Computed values

Compound; Case; Functional; Remark; +1/0 CTL relative to the In₀.₅Ga₀.₅As VBM [eV]; (+1/0) charge transition level below the CBM of In₀.₅Ga₀.₅As [eV]; Thermodynamic transition level ε(+1/0) relative to the valence band maximum of amorphous Al₂O₃ [eV]; Trap depth below the conduction band of amorphous Al₂O₃, +1/0 transition [eV]
dangling bond on an As atom back-bonded to one As, one Ga and one In, near the interface between Al₂O₃ and In₀.₅Ga₀.₅As(001) terminated by As; 0.9 Å beneath the top (001) surface of In₀.₅Ga₀.₅As, As-terminated, in contact with Al₂O₃, interface 1; HSE06; "one site in one model; one charge is only metastable; the carrier is trapped on other atoms nearby; this method failed its lab check on Si and SiC"; -0.33; 0.85; 3.74; 1.70